{"compound": "reaction Cu(hfac)(vtms)* + H* → Cu(vtms)* + Hhfac* on Al/Cu-terminated θ-CuAl2(101)", "system": "Hhfac: hexafluoroacetylacetone (enol), hfac: hexafluoroacetylacetonate, vtms: vinyltrimethylsilane, SiC5H12", "method": "optB88-vdW//rev-vdW-DF2", "remark": "the same calculation in rev-vdW-DF2 missed its lab check; only an estimate, as no saddle converged", "activation energy Ea (reference: reactants adsorbed separately) [eV]": 0.84}
{"compound": "the reaction Ti(N(CH3)2)3(Cp)* + H* → Ti(N(CH3)2)3* + CpH* on Si-terminated C49-TiSi2(021) (axes a < c < b)", "method": "optB88-vdW//rev-vdW-DF2", "remark": "the same calculation in rev-vdW-DF2 missed its lab check; the path may rise further; only an estimate, as no saddle converged", "activation energy Ea (reference: reactants adsorbed separately) [eV]": 1.76}
{"compound": "reaction NiCp(NO)* + H* → Ni(NO)* + CpH* on Al-terminated Ni2Al3(10-11)", "method": "r²SCAN+rVV10//rev-vdW-DF2", "remark": "the same calculation in rev-vdW-DF2 missed its lab check; probably too high; only an estimate, as no saddle converged", "activation energy Ea (reference: reactants adsorbed separately) [eV]": 2.48}
{"compound": "reaction Rh(acac)(cod)* + H* → Rh(cod)* + Hacac* on Rh(100)", "system": "Hacac: acetylacetone (enol), acac: acetylacetonate, cod: 1,5-cyclooctadiene", "method": "optB88-vdW//rev-vdW-DF2", "remark": "the same calculation in rev-vdW-DF2 missed its lab check; the saddle is only one stage's, and another may be higher; DFT didn't follow the whole path", "activation energy Ea (reference: reactants adsorbed separately) [eV]": 0.90}
{"compound": "reaction Ru(cymene)(chd)* + O* → Ru(cyclo[C(CH(CH3)2)CHCHC(CH2)CHCH])(chd)* + OH* on Ru(0001) precovered with 7.5 O per nm²", "system": "1.59 nm² cell, chd: 1,3-cyclohexadiene, cymene: p-cymene", "method": "optB88-vdW//rev-vdW-DF2", "remark": "the same calculation in rev-vdW-DF2 missed its lab check on clean surfaces' barriers; includes a transfer of charge that depends on the cell, and is probably overstated", "activation energy Ea (reference: reactants adsorbed separately) [eV]": 1.60}
{"compound": "reaction ZrBr* + H* → Zr* + HBr* on Al-terminated D023-ZrAl3(110)", "method": "rev-vdW-DF2", "remark": "this method missed its lab check; a lower minimum lies just before the saddle; the top lies below the separated reactants or products", "activation energy Ea (reference: reactants adsorbed separately) [eV]": 2.61}
{"compound": "elementary step AlH(CH3)2F* + RuF4* → Ru(CH3)F4* + AlH(CH3)F* on Al/Ru-terminated RuAl(110)", "method": "rev-vdW-DF2", "remark": "this method missed its lab check; only an estimate, as no saddle converged", "activation energy Ea (reference: reactants adsorbed separately) [eV]": 1.07}
{"compound": "elementary step cyclo[CCHCHCHCH]* + O* -> cyclo[CCCHCHCH]* + OH* on the Ir(100) surface", "method": "RPBE//rev-vdW-DF2", "activation energy Ea (reference: reactants adsorbed separately) [eV]": 1.12}
{"compound": "MoBr4* + SiI3* → MoBr3* + SiBrI3* on Mo/Si-terminated t-MoSi2(110)", "method": "rev-vdW-DF2", "remark": "this method missed its lab check", "activation energy Ea (reference: reactants adsorbed separately) [eV]": 1.17}
{"compound": "the reaction CuCl* + Si(CH3)3* → Cu* + SiCl(CH3)3* on Cu(111)", "method": "r²SCAN+rVV10//rev-vdW-DF2", "remark": "the same calculation in rev-vdW-DF2 missed its lab check; the path's real top is probably higher; only an estimate, as no saddle converged", "activation energy Ea (reference: reactants adsorbed separately) [eV]": 1.64}
{"compound": "step NH* + O* → OH* + N* on the (111) facet of Pt", "method": "rev-vdW-DF2", "remark": "this method missed its lab check", "activation energy Ea (reference: reactants adsorbed separately) [eV]": 1.56}